Calculated properties

* BN (F-43m), Be on B's site next to C on N's site, charge -1, spin 1/2, about C3v symmetry, nucleus: B with 1 C at 1.55 Å and 3 N at 1.57 to 1.59 Å, 1.55 Å from the atom with the most spin, mean of 3 alike: HSE06 (remark: in a test radical the isotropic part was over 25% off the all-electron value) smallest-magnitude principal value of the ¹¹B hyperfine tensor -8.13 MHz, principal ¹¹B hyperfine coupling constant with the second-largest absolute value -17.1 MHz, largest-magnitude principal value of the ¹¹B hyperfine tensor -17.7 MHz, core contribution to A_iso(¹¹B) 1.21 MHz